First-principles data

crystal & case & method & remark & result \\
\hline
wurtzite ZnO & substitutional palladium on the zinc site, charge 0, spin 1, about Cs symmetry, nucleus: Zn with 4 O at 1.97 to 1.98 Å, 3.2 Å from the atom with the most spin & HSE06 hybrid DFT & the isotropic part lacks core polarization & principal ⁶⁷Zn hyperfine value (smallest in size) -1.85 MHz; principal ⁶⁷Zn hyperfine value (middle in size) -2.13 MHz; principal ⁶⁷Zn hyperfine value (largest in size) -2.55 MHz \\
amorphous InGaO_x (In/Ga = 1/5) & In atom (bonded to 6 O; 2.65 Å from the defect) at interstitial H (charge -1; as a hydroxyl; nearest metals Ga at 2.2 Å, Ga at 2.3 Å, In at 2.7 Å, Ga at 3.3 Å and Ga at 3.6 Å) & HSE06 on r2SCAN geometries & such values missed their lab check, which had only other elements; a learned potential made the glass; the structure isn't a minimum in HSE06; it may ionize in a larger cell; metals trap two of the electrons, and in HSE06 such forms are almost never as stable as charge +1 & quadrupole coupling C_Q of ¹¹⁵In 282 MHz \\
amorphous InZnO_x (In/Zn = 1/1) & nearest metal to an H on metal at an O vacancy holding one H (charge -1; with two electrons trapped on metals) & HSE06 on r2SCAN geometries & such values missed their lab check, which had only other elements; a learned potential made the glass; most sites may ionize in a larger cell; some sites aren't minima in HSE06; most sites are probably less stable than at charge +1 & size of the quadrupole coupling C_Q of ¹¹⁵In (mean over 5 sites where that is In) 263 MHz; size of the quadrupole coupling C_Q of ¹¹⁵In (lowest of 5 sites where that is In) 136 MHz; size of the quadrupole coupling C_Q of ¹¹⁵In (highest of 5 sites where that is In) 518 MHz; scatter (1σ) of the size of the quadrupole coupling C_Q of ¹¹⁵In (over 5 sites where that is In) 151 MHz \\
amorphous GaZnO_x (Ga/Zn = 5/1) & O atom (bonded to 2 Ga and 1 Zn; 3.79 Å from the defect) at interstitial H (charge -1; as H on metal; nearest metals Ga at 1.6 Å, Ga at 1.6 Å, Ga at 2.9 Å, Ga at 3.0 Å and Ga at 3.3 Å) & LAK on r2SCAN geometries & such values missed their lab check; a learned potential made the glass; usually not the lowest form at this charge & quadrupole coupling C_Q of ¹⁷O 4.85 MHz \\
gas-phase abstraction SiH(N(CH3)2)3 + F → SiH(N(CH2)(CH3))(N(CH3)2)2 + HF & - & ωB97X-D3(BJ) & - & reaction entropy at 298 K and 1 bar 28.0 J/(mol K); zero-point contribution to the reaction enthalpy -11.1 kJ/mol \\
F2 adsorbed on GaN(0001), with OH on three in four of the top Ga atoms and H2O on the rest & coverage 0.95 per nm², reacted: split into 2 × F (on Ga), 1 F-F bond opened & HSE06-D3//r2SCAN+rVV10 & not checked against measurements; the slab has an unscreened polarization field; the surface is metastable, as it has a lower form; other products may be lower & reactive adsorption energy from the gas (negative if exothermic) -2.80 eV \\
excess oxygen atom in a-Ru50Zr50 & in one cell, at the most stable site, with nearby atoms Zr 2.09, Zr 2.14, Zr 2.16, Zr 2.17 Å away & r2SCAN meta-GGA & a most stable site has a host atom moved to another place, and a lower one may have been missed; a learned potential made the glass & vibrational frequency of O in the fixed host (lowest of three modes) 309 cm⁻¹; vibrational frequency of O in the fixed host (middle of three modes) 366 cm⁻¹; vibrational frequency of O in the fixed host (highest of three modes) 516 cm⁻¹ \\
a shorted capacitor of polar (Pca21) Hf0.5Zr0.5O2 (001) between O-ended RuO2(100) electrodes & 8 cation planes thick, ordered alloy, rutile RuO2 strained to fit the film, abrupt single-domain model, polarization counted from cubic fluorite, with 1/2 O added and 1/2 H added for each outermost cation at its top interface, polarized away from the top interface, at the interface that the polarization points toward & r2SCAN+rVV10 & not checked against measurements; the film became distorted at an interface; the film reconstructed here & areal density of contacts from the film's O to the electrode's Ru 7.6 per nm²; shortest length of contacts from the film's O to the electrode's Ru 1.85 Å; mean length of contacts from the film's O to the electrode's Ru 2.00 Å; areal density of contacts from the film's Hf to the electrode's O 5.0 per nm²; shortest length of contacts from the film's Hf to the electrode's O 2.03 Å; mean length of contacts from the film's Hf to the electrode's O 2.10 Å \\